compound, space group, system, theory, remark, result
monoclinic PdGeSe4, "P2/m, no. 10", "(100) biaxial strain, ε_∥ = +3%, ε_⊥ = 0", LDA, -, calculated band gap 0.00 eV
monoclinic CdN4H8Cl2, "C2/m, no. 12", -, DD-r2SCANH, -, calculated band gap 7.56 eV
ZrSSe, Cm, -, rev-vdW-DF2, -, volume 23.8 Å³/atom
tetragonal InPt3, "I4/mmm, no. 139", "under uniaxial strain of +2.4% in the [110] direction, other dimensions fixed", PBEsol, -, "density of states within about 0.2 eV of the Fermi level 0.905 states/eV per atom; mean Fermi velocity 3.275 10⁵ m/s; energy relative to the unstrained cell 7.961 meV/atom; uniaxial stress, positive in tension 6.292 GPa"
hexagonal Al3RuHf2, "P6_3/mmc, no. 194", +3.6% [11-20] uniaxial strain, rMS-RPBEl, -, density of states within about 0.4 eV of the Fermi level 0.747 states/eV per atom
trigonal Ge3S2Te4, "P3m1, no. 156", +1% equibiaxial strain in (0001), HSE06, -, density of states within about 0.2 eV of the Fermi level 0.460 states/eV per atom
orthorhombic NiCo2Zr2, "Immm, no. 71", +1.6% equibiaxial strain in (001), r2SCAN, -, volume 15.1 Å³/atom
Ag4Ni5, I4/mmm, -, MACE-MPA-0 (machine-learned potential), -, volume 14.1 Å³/atom
tetragonal Co4Y2Si3P, "P4mm, no. 99", -1% [110] uniaxial strain, PET-OMat-S (machine-learned potential), -, "energy relative to the unstrained cell 0.994 meV/atom; uniaxial stress, positive in tension -2.291 GPa"
tetragonal MnZn4Se4Te, "I-4, no. 82", -, HSE06, -, energy of formation -0.85 eV/atom
ScRhGeAl4, P4/mmm, -, PET-OMat-S (machine-learned potential), -, elastic constant C44 42.25 GPa; Poisson's ratio (Hill average) 0.284; longitudinal speed of sound in a polycrystal 5.850 km/s; transverse speed of sound in a polycrystal 3.214 km/s; elastic Debye temperature 413.6 K
Mg2Sc2O5, P63/mmc, -3% uniaxial strain along [1-100], HSE06+BSE, -, refractive index at 589 nm with excitons 1.974
tetragonal Zn4AuBa5, "P4/mmm, no. 123", -, GAM, -, density of states within about 0.2 eV of the Fermi level 0.958 states/eV per atom
rhombohedral Ga7N6Sb, "R3m, no. 160", -, PET-OMat-S (machine-learned potential), -, energy of formation -0.37 eV/atom
tetragonal Sn2Mn2Lu, "I4/mmm, no. 139", -3% equibiaxial strain in (100), HISS, not the ground state, calculated band gap 0.00 eV
Cu2CdHfSe4, Ama2, -, r2SCAN, -, volume 24.7 Å³/atom